Calculated properties

At the HSE06 (partly with r²SCAN force constants) + T-matrix and Boltzmann transport level, substitutional Mg (Mg_C) in cubic diamond (C) (q = -2, defect density 1×10²⁰ cm⁻³, without phonon-carrier scattering) (remark: the same calculation in r2SCAN missed its lab check on dopants that give free carriers; from a small supercell, whose images affect the defect strongly) shows a lattice thermal conductivity reduction at 300 K of 72 % and a thermal resistivity increment ΔW (300 K) of 0.98 m K/kW.
At the optB88-vdW//r²SCAN+rVV10 level, the reaction [C2H2N3]* + Mo(CO)6 → [C2H2N3]Mo(CO)5* + CO at a full inhibitor layer of 1,2,4-triazole (bound by triazole + OH* → C2H2N3* + H2O; 2.7 per nm²) on amorphous Al2O3 with 7.2 OH/nm² (1.11 nm² surface unit cell) (remark: not checked against measurements; an unconfirmed saddle; one patch of a glass that a learned potential made; the slab has a lower form) shows an E_TS − E(separated reactants) of 0.77 eV and an E_a from the adsorbed state of 1.72 eV.
At the HISS + transition-state theory with r²SCAN prefactors level, interstitial H in amorphous In-Ga-Zn oxide (In:Ga:Zn = 1:1:2) (remark: a learned potential made the glass; the activation energy is too high, to judge by measurements) shows a standard deviation over samples of E_a for defect diffusion, charge state +1, T from 100 to 400 °C of 0.14 eV.
At the r²SCAN+rVV10 level, adsorbed O2 on a bare monoclinic HfO2 (001) surface (molecular adsorption, coverage 0.95 nm⁻²) (remark: not checked against measurements; the surface is metastable, as it has a lower form) shows an E_ad (negative values indicate attraction to the surface) of -0.32 eV.
At the r²SCAN+rVV10 level, Me3SiCl/Rh(111) (clean surface) (molecular adsorption, coverage 1.01 nm⁻²) (remark: at best metastable, as a reacted form is lower in r2SCAN+rVV10) shows a minimum Cl-Rh distance between adsorbate Cl and surface Rh of 2.49 angstrom and a maximum adsorption-induced Si–Cl bond length change of 0.057 angstrom.
According to DD-PBE0 on HSE06 geometries, a native Si interstitial (Si_i) in 4H-SiC (4H polytype, charge -1, spin 1/2, about C1 symmetry, nucleus: Si with 4 C at 1.88 to 1.92 Å, 2.91 Å from the atom with the most spin) (remark: this charge is never the stable one; the isotropic part lacks core polarization) has a ²⁹Si isotropic hf coupling (A_xx + A_yy + A_zz)/3 of -4.60 MHz and an anisotropic ²⁹Si hyperfine constant b (A∥ = a + 2b) of -1.30 MHz.
According to HSE06 on r²SCAN geometries, an In atom (bonded to 5 O; 3.00 Å from the defect) at an O vacancy holding one H (charge -1; as H on metal; the missing O was bonded to 2 Ga and 1 Zn; nearest metals Zn at 1.5 Å, Ga at 1.7 Å, Ga at 2.1 Å, In at 3.3 Å and In at 3.8 Å) in low-density a-InGaZnO4 (ρ = 5.24 g/cm³) (remark: such values missed their lab check, which had only other elements; a learned potential made the glass; metals trap two of the electrons, and in HSE06 such forms are almost never as stable as charge +1; the sign means little, as η is near 1) has a quadrupole coupling constant C_Q of ¹¹⁵In of -255 MHz.
At the transition-state theory on HSE06-D3(BJ)//r²SCAN+rVV10 with a CCSD(T) cluster correction level, the etch step H2O2(g) → H2O (near the surface, with no covalent bond to it) + O (on the site's own Si and its neighbour Si), with the surface's Si-Si (the named bond) parted (the first reaction of H2O2 near the Si-Si dimer bond of (*O)(*Si)(*SiH)SiH; O inserted in one of its back bonds) on Si(100)-(2×1), with one H on each dimer atom (1.18 nm² cell) (remark: r2SCAN+rVV10 missed its lab check on barriers; another bond may react more easily) shows a log10 of the reaction rate per free site (s⁻¹) from the gas at 1 Torr and 25 °C of -8.4, a log10 of the reaction rate per free site (s⁻¹) from the gas at 1 Torr and 250 °C of -3.8, a log10 of the reaction rate per free site (s⁻¹) from the gas at 1 Torr and 600 °C of -1.2, a log10 of the surface reaction rate constant in s⁻¹ at 25 °C, from the adsorbed state of -2.7, a log10 of the surface reaction rate constant in s⁻¹ at 250 °C, from the adsorbed state of 3.7 and a log10 of the surface reaction rate constant in s⁻¹ at 600 °C, from the adsorbed state of 7.1.
At the harmonic transition-state theory on RPBE//rev-vdW-DF2 level, *CH3N(CH)CH2 → *CH3N(CH)CH + *H on the Al/Ir-terminated IrAl(110) facet shows a lg(k_fwd/s⁻¹) at 200 °C of 2.9, a lg(k_fwd/s⁻¹) at 300 °C of 4.6, a lg(k_fwd/s⁻¹) at 400 °C of 5.8 and a lg(k_rev/s⁻¹) at 300 °C, site-normalised, unit coverages of 1.2.
According to transition-state theory on HSE06-D3(BJ)//r²SCAN+rVV10, Hf(NO3)4 adsorbed on a full inhibitor layer of acetylacetone (enol) (bound by Hacac + NH2* → C5H7O2* + NH3; 3.4 per nm²) on amorphous Si3N4 with 4.3 NH2 and 4.3 NH per nm² (1.16 nm² cell, gas at 10 Pa) (remark: not checked against measurements; one patch of a glass that a learned potential made; the slab has a lower form; with estimated vibrations) has a log10 of the equilibrium fractional coverage by the intact molecule at 250 °C, ignoring reactions of -2.8.
At the r²SCAN on r²SCAN+rVV10 geometries level, Y substituting for Hf at a (011)-oriented head-to-tail 90° domain wall in ferroelectric orthorhombic HfO2 (Pca21) (b↔c twin, twin operation (a,c,b), charge state -1, defect at (0.5, 0.5, 0) in the nonpolar parent cell, wall area 74 Å² per defect, O atoms remain in their cation tetrahedra during wall motion) (remark: not checked against measurements; the periodic cell distorts the wall's potential step; the wall slides freely from some places; uncorrected for its images' field, which can attract the wall) shows an overall DW propagation barrier across the defect site (easier direction) of 0.161 eV and an overall activation energy for the domain wall to cross the defect, harder direction of 0.186 eV.
According to r²SCAN-D4/SMD//B3LYP-D4, Si(OSiH3)3–CH3 + F⁻(aq) (Si–C cleavage, low-k OSG cluster model) (microsolvated by 3 extra waters, 1 mol/L etchant, associative route) (remark: this method missed its lab check) has a G(reactant complex) − G(separated reactants) at 25 °C of 39.7 kJ/mol, a relative Gibbs energy of TS1 (Si-F formation, 25 °C, separated reactants taken as zero) of 53.8 kJ/mol, a G(adduct intermediate) − G(separated reactants) at 25 °C of 46.4 kJ/mol, a Gibbs energy of the second transition state relative to the separated reactants (Si-O forms, Si-C breaks and H transfer, 25 °C) of 173.4 kJ/mol and a ΔG of the product complex vs. separated reactants (25 °C) of -63.8 kJ/mol.
According to PBE0-D3(BJ)//ωB97X-D3(BJ), the gas-phase dissociative electron attachment e⁻ + Co(CO)(NO)(CNMe) → Co(CO)(CNMe)⁻ + NO (CNMe: methyl isocyanide) (remark: not checked against measurements; a ground state's spin is unsure) has a thermochemical threshold at 0 K of 1.15 eV.
At the a collision-limit estimate on CCSD(T)//PBE0-D3(BJ) level, the gas-phase reaction Zn(NCO)2 → Zn(NCO) + NCO (remark: not checked against measurements) shows a log10 of the upper limit to the high-pressure-limit rate constant (s⁻¹) at 200 °C of -30.0, a log10 of the upper limit to the high-pressure-limit rate constant (s⁻¹) at 300 °C of -21.5 and a log10 of the upper limit to the high-pressure-limit rate constant (s⁻¹) at 400 °C of -15.6.
At the r²SCAN on HSE06 geometries level, substitutional Cl on the O site (Cl_O) in m-ZrO2 (charge +2, spin 1/2, on the O site with 3 Zr at a mean 2.09 Å, about C1 symmetry, nucleus: Zr with 7 O at 2.05 to 2.31 Å, 2.15 Å from the atom with the most spin) (remark: this charge is never the stable one) shows a ⁹¹Zr quadrupole coupling constant C_Q of -18.0 MHz and a ∫(ρ↑ − ρ↓) dV over the atom's Voronoi cell of -0.013 electrons.
At the rev-vdW-DF2 level, SiH3 coadsorbed with acac on Ru(0001) (acac preadsorbed at 2.5 nm⁻²) (1.59 nm² cell, acac: acetylacetonate) shows a net QTAIM charge on the adsorbate of 0.03 e, a change in work function due to adsorption of -0.06 eV and a maximum harmonic vibrational wavenumber of the adsorbate of 2042 cm^-1.
At the PBE0-D3(BJ)/SMD//B3LYP-D4 with no outer waters level, the aqueous conversion of [Zn(C2H4NO2)(OH)(H2O)3] (octahedral, singlet, ligand bound by 1 amine N and 1 carboxyl O) to [Zn(C2H4NO2)(OH)(H2O)] (tetrahedral, singlet, ligand bound by 1 amine N and 1 carboxyl O) (balanced by liquid water; ligand, in any protonation state: glycinate) (remark: not checked against measurements) shows a standard Gibbs energy change (ΔG°, 25 °C) of -22.7 kJ/mol.
According to r²SCAN+rVV10, an orthorhombic (Pca2_1) Hf0.5Zr0.5O2(001) ferroelectric capacitor with Mo(110) electrodes at zero bias (8 cation planes thick, ordered alloy, bcc Mo strained to fit the film, abrupt single-domain model, polarization counted from cubic fluorite, with 1/6 O added for each outermost cation at its top interface, polarized toward the top interface, at the interface that the polarization points away from) (remark: not checked against measurements) has an interlayer spacing between the last cation layer of the film and the first electrode layer of 2.79 angstrom, an out-of-plane buckling of the electrode's atomic layer adjacent to the film of 0.29 angstrom, an area-normalized Bader charge of the adjacent half-electrode of 3.05 e/nm², an avg. Bader charge, outermost film O of -1.24 e and a Δz_max of the film's O beyond its outermost cations of 1.48 angstrom.
At the r²SCAN+rVV10 on rescaled PBEsol geometries level, the Sn impurity on the (111) surface of Cu [Fm-3m, No. 225] (unreconstructed vicinal (557) surface, A-type steps, terrace width 12.4 Å, one Sn per 7.6 Å of step length, relative to Sn substituting for a surface Cu atom at the terrace center) (remark: not checked against measurements; sensitive to the k-mesh) shows a site energy for substitution of a step-edge Cu atom of -0.20 eV, a site energy for substitution of a top-layer Cu atom at the foot of the step of 0.40 eV, a site energy as a step-attached adatom (extra Cu atom referenced to the bulk) of 0.03 eV and a site energy as a terrace adatom (extra Cu atom referenced to the bulk) of 0.79 eV.
At the GGA-PBEsol level, Ruddlesden-Popper-type Sr3Ti2O7 ((001) film at -2% biaxial strain, space group Ccce, the ideal Ruddlesden-Popper cell's axes a ≤ b) (remark: the same calculation in PBEsol on the r2SCAN+rVV10 structure missed its lab check) shows an a-axis high-frequency permittivity ε_∞ of 5.59, an electronic dielectric constant ε_∞ along b of 5.59 and a high-frequency dielectric constant along c of 5.21.
According to PBE0-D3(BJ)/SMD//B3LYP-D4, the aqueous reaction H6F2O4Si4 (SMILES F[Si]1(F)O[SiH2]O[SiH2]O[SiH2]O1) + H2O → SiF2(OH)(OSiH2OSiH2OSiH2OH) (1 M in pure H2O, no dissociation, no explicit solvent waters) (remark: checked against only a few measurements) has a Gibbs free energy change for the reaction at 25 °C of 24.5 kJ/mol.
According to PBE0-D3(BJ)//ωB97X-D3(BJ), the gas-phase dissociative electron attachment e⁻ + 1,2,4,5-C6H2F4 → C6HF4 (SMILES Fc1[c]c(F)c(F)cc1F) + H⁻ (parent molecule: 1,2,4,5-tetrafluorobenzene) (remark: not checked against measurements) has a thermochemical threshold at 0 K of 4.31 eV.
According to PBE0-D3(BJ), gaseous CH3C(CH2)OH has a minimum C–H bond length of 1.080 angstrom, a longest bonded C-H distance of 1.09 angstrom, a shortest C–C bond of 1.330 angstrom, a maximum C-C bond length of 1.49 angstrom, a R(C-O) of 1.36 angstrom and a R(O-H) of 0.96 angstrom.
According to DLPNO-CCSD(T)/CBS//B3LYP-D4 plus ωB97M-V/SMD solvation, the aqueous oxidation of the Si-H bond of SiH3-H by HO2⁻ (3 further explicit waters, etchant at 1 mol/L, multistep oxidation) (remark: this method missed its lab check) has a G(reactant complex) − G(separated reactants) at 25 °C of 13.2 kJ/mol, a relative Gibbs energy of TS1 (Si-O formation, 25 °C, separated reactants taken as zero) of 35.7 kJ/mol, a G(adduct intermediate) − G(separated reactants) at 25 °C of 22.6 kJ/mol, a free energy of the second transition state (H–O bond forming, Si–H and O–O bonds breaking, hydrogen transfer) with respect to the isolated reactants at 25 °C of 69.7 kJ/mol and a ΔG of the product complex vs. separated reactants (25 °C) of -431.8 kJ/mol.